Computed values

| Formula | Symmetry | Case | Method | Remark | Result |
|---|---|---|---|---|---|
| PtS$_2$ | No. 164 | two-dimensional (2D) nanosheet, layer number N = 1 | PBE+D3(BJ) | doubtful | hole mass (harmonic mean over directions) 1.509 m_e |
| BiSb$_3$Te$_6$ | No. 8 | two-dimensional (2D) nanosheet, layer number N = 1 | PBE+D3(BJ) | doubtful | hole mass (harmonic mean over directions) 0.270 m_e |
| CeOS | No. 156 | - | PBE+D3(BJ) | doubtful | hole mass (harmonic mean over directions) 2.621 m_e |
| LaOI | P4/nmm | sheet, 2 layers | vdW-DF-cx | - | hole mass (harmonic mean over directions) 0.588 m_e |
| Na$_2$Bi$_2$SO$_3$ | No. 44 | - | mBJ | doubtful | hole mass (harmonic mean over directions) 0.797 m_e |
| Na$_4$MoWO$_8$ | No. 216 | - | LAK | - | hole mass (harmonic mean over directions) 8.228 m_e; energy of mixing from Na2MoO4 and Na2WO4 in the Fd-3m structure -0.071 meV/atom |
| MgCdZnTe3 | P3m1 | - | GLLB-SC | - | hole mass (harmonic mean over directions) 0.286 m_e |
| YScTa$_2$O$_8$ | No. 1 | - | DFT-PBE | doubtful | hole mass (harmonic mean over directions) 3.760 m_e |
| TiBiScRuO6 | R3 | - | DFT-PBE | doubtful | hole mass (harmonic mean over directions) 4.913 m_e |
| Ge$_4$S$_3$Se$_5$ | No. 5 | - | DFT-PBEsol | - | hole mass (harmonic mean over directions) 1.694 m_e |
| HfSiN$_2$O | No. 9 | - | DFT (LDA) | doubtful | hole mass (harmonic mean over directions) 1.832 m_e |
| Al$_4$NAs$_3$ | No. 121 | - | DFT (r2SCAN) | doubtful | hole mass (harmonic mean over directions) 0.582 m_e |
| α-Hg$_2$MoO$_4$ | No. 15 | - | DFT (LDA) | - | hole mass (harmonic mean over directions) 0.522 m_e |
| RbAuI3 | C2/m | - | DFT-PBEsol | - | hole mass (harmonic mean over directions) 0.265 m_e |
| Hf$_3$Si$_3$N$_8$ | No. 146 | - | DFT (r2SCAN) | - | hole mass (harmonic mean over directions) 1.601 m_e |
| Al$_2$TeSe | - | two-dimensional (2D) nanosheet | DFT (LDA) | doubtful | hole mass (harmonic mean over directions) 0.260 m_e |
| HfSnSi$_2$O$_8$ | No. 8 | - | DFT (r2SCAN) | - | hole mass (harmonic mean over directions) 4.180 m_e |
| In4AsPO10 | P1 | - | DFT-PBE | doubtful | hole mass (harmonic mean over directions) 2.248 m_e |
| MgCdZn$_2$SeS$_3$ | No. 8 | - | DFT (LDA) | - | hole mass (harmonic mean over directions) 0.353 m_e; energy of mixing from MgCdZn2Se4 and MgCdZn2S4 in the Cm structure 7.888 meV/atom |
| Cs$_3$RbWSeO$_6$ | No. 143 | - | DFT-PBE | - | hole mass (harmonic mean over directions) 1.097 m_e |
| GdGaO$_3$ | No. 12 | - | DFT-PBEsol | doubtful | hole mass (harmonic mean over directions) 2.155 m_e |
| BN | No. 42 | two-dimensional (2D) nanosheet, 4 layers thick | DFT (LDA) | - | hole mass (harmonic mean over directions) 0.709 m_e |
| HfSnCl$_8$ | No. 3 | - | PBE+D3(BJ) | doubtful | hole mass (harmonic mean over directions) 2.502 m_e |
| Ga4AlP4N | Cm | - | DFT-PBE | - | hole mass (harmonic mean over directions) 0.384 m_e; energy of mixing from Ga4AlP5 and Ga4AlN5 in the Imm2 structure 126.4 meV/atom |